Calculations on the (0001) surface of Fe2Ni (space group P-3m1) (4.8 Å film) with MEAM (force field) yield a surface formation energy of 2.28 J m-2.
With PBE, we obtain for a neutral nickel vacancy defect in CuAl2-type Zr2Ni (supercell of 24 atoms) an average outward displacement of the defect's nearest neighbors of 0.004 Å and a maximum change in position of a host atom of 0.072 Å.
With PBE, we obtain for a (110)-oriented surface of rock-salt ZrC (space group Fm-3m) (6.7 Å slab) an electron work function of 3.03 eV. Measurements on ZrC (Fm-3m) find a work function of 3.8 eV.
With PBE, we obtain for a (100)-oriented surface of monoclinic ordered W0.5Mo0.5Si2 (space group C2/m) (15.6 Å slab) an electronic density of states near the Fermi level (within about 0.2 eV) of 0.279 states/eV per atom.